According to r2SCAN+rVV10 with HSE06 band edges, monolayer GaSe on VS2 (remark: this method failed a lab check: a barrier's change between two contacts, against spectra) has an n-SBH of 2.03 eV and a p-SBH of 0.959 eV. At the r2SCAN+rVV10 with HSE06 band edges level, cubic ZnGa2O4(110) covered by fcc Au(100), coincidence cell 4 (remark: this method failed a lab check: a barrier's change between two metals on one substrate) shows an n-SBH of 1.03 eV and a p-SBH of 3.39 eV. According to r2SCAN+rVV10 with HSE06 band edges, rhombohedral Ca2AsI(10-11) covered by tetragonal CoPt(001) (remark: this method failed a lab check: a barrier's change between two metals on one substrate) has an n-SBH of 0.805 eV and a p-SBH of 1.30 eV. According to r2SCAN+rVV10 with HSE06 band edges, the rock salt-type LiF(110)/Y(0001) interface has an n-SBH of 3.94 eV. According to r2SCAN+rVV10 with HSE06 band edges, anti-bixbyite Mg3P2(110) covered by orthorhombic Hf3AlN(021) (remark: this method failed a lab check: a barrier's change between two metals on one substrate) has an n-SBH of 0.149 eV and a p-SBH of 2.08 eV. At the r2SCAN+rVV10 with HSE06 band edges level, rock-salt MgO(100) covered by TaN(10-10) (P-6m2), coincidence cell 2 (remark: this method failed a lab check: a barrier's change between two metals on one substrate) shows an n-SBH of 5.48 eV and a p-SBH of 1.21 eV. At the r2SCAN+rVV10 with HSE06 band edges level, tetragonal SnO2(110) covered by rhombohedral MoB2(01-12) (remark: this method failed a lab check: a barrier's change between two metals on one substrate) shows an n-SBH of -0.447 eV and a p-SBH of 3.30 eV. According to r2SCAN with HSE06 band edges, ScSi on CdSe(10-10) (remark: this method failed a lab check: a barrier's change between two contacts on one III–V crystal; this method failed a lab check: a barrier's change between two nitrides or other such compounds on Si or Ge) has an n-SBH of 0.0792 eV and a p-SBH of 1.34 eV. According to r2SCAN+rVV10 with HSE06 band edges, Fm-3m Au(111) on F-43m AlSb(111)A, fit 2 (remark: this method failed a lab check: a barrier's change between two metals on one substrate) has an n-SBH of 0.949 eV and a p-SBH of 0.605 eV. As measured, Au on AlSb has a Schottky barrier for electrons of 1.03 eV (300 K, n-type, chemically etched surface, I-V) and a Schottky barrier for holes of 0.54 eV. According to r2SCAN with HSE06 band edges, K on top of In2AsP(110) (remark: this method failed a lab check: a barrier's change between two contacts on one III–V crystal; this method failed a lab check: a barrier's change between two nitrides or other such compounds on Si or Ge) has an n-SBH of -0.152 eV and a p-SBH of 0.903 eV. According to r2SCAN with HSE06 band edges, Ga on top of BP(110) (remark: this method failed a lab check: a barrier's change between two contacts on one III–V crystal; this method failed a lab check: a barrier's change between two nitrides or other such compounds on Si or Ge) has an n-SBH of 1.46 eV and a p-SBH of 0.490 eV. According to r2SCAN+rVV10 with HSE06 band edges, tetragonal SnO2(100) covered by cubic NiAl(110) (remark: this method failed a lab check: a barrier's change between two metals on one substrate) has an n-SBH of -0.605 eV and a p-SBH of 3.46 eV. At the r2SCAN+rVV10 with HSE06 band edges level, P63/mmc Nb2GaC(0001) on P63mc AlN(0001)B, fit 2 (remark: this method failed a lab check: a barrier's change between two metals on one substrate) shows an n-SBH of 1.26 eV and a p-SBH of 4.38 eV. At the r2SCAN with HSE06 band edges level, Zr5Si3 on top of In2AsP(001) (remark: this method failed a lab check: a barrier's change between two contacts on one III–V crystal; this method failed a lab check: a barrier's change between two nitrides or other such compounds on Si or Ge) shows an n-SBH of -0.0168 eV and a p-SBH of 0.768 eV. At the r2SCAN+rVV10 with HSE06 band edges level, hexagonal AlN(10-10) covered by orthorhombic CuTe(001) (remark: this method failed a lab check: a barrier's change between two metals on one substrate) shows an n-SBH of 3.89 eV and a p-SBH of 1.75 eV. According to r2SCAN+rVV10 with HSE06 band edges, Pm-3m RuAl(100) on Fm-3m MgO(100) (remark: this method failed a lab check: a barrier's change between two metals on one substrate) has an n-SBH of 3.16 eV and a p-SBH of 3.54 eV. According to r2SCAN with HSE06 band edges, Cd on top of InP(001) (remark: this method failed a lab check: a barrier's change between two contacts on one III–V crystal; this method failed a lab check: a barrier's change between two nitrides or other such compounds on Si or Ge) has an n-SBH of 0.703 eV and a p-SBH of 0.633 eV. At the r2SCAN+rVV10 with HSE06 band edges level, Y(0001) on LiYF4(101) (scheelite structure) shows an n-SBH of 2.27 eV. At the r2SCAN+rVV10 with HSE06 band edges level, Fm-3m Ag(100) on P63mc CdBr2(0001) [4H polytype] (remark: this method failed a lab check: a barrier's change between two metals on one substrate) shows an n-SBH of 0.0969 eV and a p-SBH of 3.79 eV. According to r2SCAN+rVV10 with HSE06 band edges, cubic CsBr(110) covered by cubic Fe(110) (remark: this method failed a lab check: a barrier's change between two metals on one substrate) has an n-SBH of 1.86 eV and a p-SBH of 3.71 eV. According to r2SCAN+rVV10 with HSE06 band edges, Pt(100)/PtTe2 monolayer (remark: the sheet didn't stay whole; this method failed a lab check: a barrier's change between two contacts, against spectra) has an n-SBH of 1.00 eV and a p-SBH of -0.351 eV. According to r2SCAN with HSE06 band edges, VSi2 on top of Si(111) has an n-SBH of 0.552 eV and a p-SBH of 0.567 eV. As measured, VSi2 on Si has a Schottky barrier for electrons of 0.65 eV (n-type, highest reported value). According to r2SCAN+rVV10 with HSE06 band edges, hexagonal AlN(10-10) covered by rhombohedral Bi(01-12) (remark: this method failed a lab check: a barrier's change between two metals on one substrate) has an n-SBH of 3.10 eV and a p-SBH of 2.55 eV. According to r2SCAN+rVV10 with HSE06 band edges, cubic C(100) covered by hexagonal Ti(0001), coincidence cell 4 (remark: this method failed a lab check: a barrier's change between two metals on one substrate) has an n-SBH of 3.68 eV and a p-SBH of 1.62 eV. At the r2SCAN+rVV10 with HSE06 band edges level, orthorhombic CaZrO3(100) covered by cubic Co2MnSi(110) (remark: this method failed a lab check: a barrier's change between two metals on one substrate) shows an n-SBH of 1.79 eV and a p-SBH of 3.85 eV. At the r2SCAN with hybrid band edges level, amorphous P2Ti2O9 on a GaN substrate (remark: a learned potential made the glass; this method failed a lab check: barrier for electrons) shows a conduction band offset (P2Ti2O9 relative to GaN) of 1.45 eV. At the r2SCAN with HSE06 band edges level, ScSi on GaP(110) (remark: this method failed a lab check: a barrier's change between two contacts on one III–V crystal; this method failed a lab check: a barrier's change between two nitrides or other such compounds on Si or Ge) shows an n-SBH of 0.625 eV and a p-SBH of 1.61 eV. At the r2SCAN+rVV10 with HSE06 band edges level, P-3m1 Ag2F(01-11) on Fd-3m C(110) (remark: this method failed a lab check: a barrier's change between two metals on one substrate) shows an n-SBH of 3.62 eV and a p-SBH of 1.69 eV. At the r2SCAN+rVV10 with HSE06 band edges level, tetragonal SnO2(100) covered by orthorhombic Co2Si(100), coincidence cell 2 (remark: this method failed a lab check: a barrier's change between two metals on one substrate) shows an n-SBH of -0.378 eV and a p-SBH of 3.23 eV. At the r2SCAN with HSE06 band edges level, Sb on top of Ge(110) shows an n-SBH of 0.509 eV and a p-SBH of 0.144 eV. According to r2SCAN+rVV10 with HSE06 band edges, Imm2 Cu2GeTe3(121) on P63/mmc Na3Sb(10-10) (remark: this method failed a lab check: a barrier's change between two metals on one substrate) has an n-SBH of 0.669 eV and a p-SBH of 0.219 eV. According to r2SCAN+rVV10 with HSE06 band edges, orthorhombic TaVO5(100) covered by body-centered tetragonal In(101) (remark: this method failed a lab check: a barrier's change between two metals on one substrate) has an n-SBH of 0.0129 eV and a p-SBH of 3.48 eV.